Computed values

ωB97M-V/SMD//B3LYP-D4 gives neutral W–O bond hydrolysis in WO2(OH)–OWO2OH (WO3 cluster model) in water (hydrolysis in pure water, 3 additional explicit water molecules) (remark: this method missed its lab check; the metal has fewer neighbors than in many solids, so may react far more easily than its film; the metal may hold too few waters; ωB97M-V's barriers on metals are below measured ones; forms with a further bridge, which can be much lower, were left out) a ΔE‡_elec(gas) contribution to ΔG‡ (25 °C) of 8.5 kJ/mol, a continuum solvation component of the Gibbs free energy barrier at 25 °C of 47.3 kJ/mol, a zero-point vibrational energy (ZPVE) contribution to the Gibbs energy of activation at 25 °C of -5.9 kJ/mol, a finite-temperature enthalpy correction to the Gibbs free energy barrier (without ZPVE) at 25 °C of -3.9 kJ/mol and an entropy term (-TΔS) of the free energy barrier at 25 °C of 6.1 kJ/mol.
r²SCAN-D4//ωB97X-D3(BJ) predicts that the gas-phase dissociative ionization e⁻ + GaEtCl → GaCl⁺ + C2H5 + 2 e⁻ (remark: not checked against measurements) has a 0 K thermochemical threshold energy of 10.52 eV.
DFT-r2SCAN predicts that the Σ17 (334)[1-10] symmetric tilt grain boundary in CsCl-type NiAl has a minimum Al-Al distance of 2.66 Å, a shortest Al–Ni interatomic distance of 2.28 Å and a minimum Ni-Ni distance of 2.36 Å.
PBEsol on r²SCAN+rVV10 geometries predicts that an isolated slab with 6 metal-atom layers built from bulk ferroelectric Pca21 HfO2 in the (001) orientation (polar axis: c, cell: 1x2 (52 Å²), adsorbates per cell: 2 each of OH⁻ (positive face) and H⁺ (negative face), dopants per cell: 2 In on Hf sites (middle layers), O vacancies per cell: 1) (remark: not checked against measurements; sensitive to the arrangement of H; its sign can depend on which middle layer the dopants took) has a change in vacuum-level discontinuity on dopant incorporation (surface with positive polarization charge minus surface with negative polarization charge) of -1.36 eV.
r²SCAN+rVV10 gives a single F atom on a freestanding h-BN monolayer with one B vacancy (at the saddle point for passage through the sheet) (remark: within the noise) a harmonic wavenumber of the guest with the sheet held still (3rd highest mode, negative if imaginary) of -87 cm-1.
r²SCAN+rVV10 gives a free-standing (001) film of 3 cation layers cut from polar orthorhombic (Pca21) ZrO2 (polar axis c, 1×2 cell, with 1 × (O²⁻ added on the positive face and O²⁻ taken off on the negative face) per 53 Å² cell) (remark: not checked against measurements; it may have no barrier to the lower form; only metastable; the k-mesh can miss a band edge) an IP of the P+ surface of 7.79 eV, an IE of the P⁻ face of 7.10 eV, an electron affinity χ of the positively poled surface of 4.43 eV, an electron affinity χ of the negatively poled surface of 3.74 eV and a computed band gap (counting any surface states) of 3.4 eV.
B3LYP-D4/C-PCM predicts that the third transition state in the aqueous cleavage of the Ge-Ge bond of Ge(GeH3)F2-GeH3 (a cluster model of germanium) by OH⁻ (3 further explicit waters, etchant at 1 mol/L, associative path; at this point: H transfer) has an interatomic distance r(Ge-Ge) for the bond to the departing group of 4.261 Å and an unsigned wavenumber of the imaginary mode of 1285 cm-1.
DFT-PBEsol predicts that zinc blende GaN with Gd on 25% of the cation sites (stress-free, one quasi-random Ga36Gd12N48 cell) (remark: not checked against measurements) has an energy relative to the wurtzite phase of 68.5 meV per formula unit.